DFT results

| compound | system | functional | remark | result |
|---|---|---|---|---|
| gaseous SiF4(PMe3) | name: tetrafluoro(trimethylphosphine)silicon | r2SCAN-D4//ωB97X-D3(BJ) | not checked against measurements | vertical ionization energy 9.56 eV; adiabatic ionization energy (the cation is in loosely held pieces) 7.66 eV |
| beta-Si₃N₄ | silicon self-interstitial, spin-polarized, total moment 0 μB at charge state -2 and 1 μB at charge state -3 | DD-r2SCAN | a lower electronic state was found; such values missed their lab check | vertical photoionization energy (electron release from charge -3) 2.90 eV; vertical emission energy if radiative (hole capture at charge -3) 4.05 eV |
| C₂H₄O₂S(aq) ⇌ H⁺(aq) + C₂H₃O₂S⁻(aq) | ligand, in any protonation state: thioglycolate | ωB97M-V/SMD//B3LYP-D4 with 12 explicit outer waters | the method's mean absolute error on like measurements is 1.1 log units | pKa at 25 °C 4.8; standard Gibbs energy of reaction at 25 °C 27.5 kJ/mol |
| a free-standing (001) film of 6 cation layers cut from polar orthorhombic (Pca21) HfO2 | polar axis c, at +3% biaxial strain, bare, faces named by its polarization as cut | r2SCAN+rVV10 | not checked against measurements; the film left that phase as it relaxed, and what it became depends on the search | mean bond length in cation layer 1 (counted from the polarization's positive face) 2.076 Å; mean bond length in cation layer 2 (counted from the polarization's positive face) 2.125 Å; mean bond length in cation layer 3 (counted from the polarization's positive face) 2.130 Å; mean bond length in cation layer 4 (counted from the polarization's positive face) 2.130 Å; mean bond length in cation layer 5 (counted from the polarization's positive face) 2.125 Å; mean bond length in cation layer 6 (counted from the polarization's positive face) 2.076 Å |
| Ti-site-substituted SrTiO₃ in the perovskite structure (1 Hf per 4 f.u.) | (111) film at 0% biaxial strain, space group P1, pseudocubic axes a ≤ b ≤ c, single domain at 0 K and fixed strain | PBEsol | the same calculation in r2SCAN+rVV10 missed its lab check; for one orientation of the dopants; the cell is polar, so this may be a frozen ferroelectric's response; omits the quantum motion that keeps real SrTiO3 non-polar | mean static permittivity 87.1; static permittivity normal to the film 77.9; static permittivity along a 102; static permittivity along b 108; static permittivity along c 51.6 |
| clean platinum (111) surface | reaction Hf(NMe2)4 → Hf(NMe2)3* + NMe2* (Hf(NMe2)4 = tetrakis(dimethylamido)hafnium) at a full inhibitor layer of aniline (bound by aniline → aniline*; 1.8 per nm²), 1.67 nm² supercell | optB88-vdW//r2SCAN+rVV10 | not checked against measurements; an unconfirmed saddle; the inhibitors move aside, over an unknown barrier | transition-state energy (relative to the separated reactants) 0.38 eV; activation barrier (from the adsorbed state) 1.68 eV; shift of the transition-state energy by the inhibitor (inhibited less uninhibited surface, each at its best site) 3.04 eV |
| dissociative attachment process e + VS₂ → S⁻ + VS in the gas phase | - | r2SCAN-D4//ωB97X-D3(BJ) | not checked against measurements | thermochemical threshold energy at 0 K 2.16 eV |
| V_O near the Al₂O₃/GaN(0001) interface | in a-Al₂O₃, 1.1 Å from interface 1 with the Ga face (0001) of GaN, bonded to 2 Al and 1 Ga | HISS | one site in one model; includes a wider rearrangement of the stack; not converged with the cell's size; a lower structure may be missing; the same calculation in HSE06 missed its lab check | effective correlation energy U (charge +1) 0.03 eV |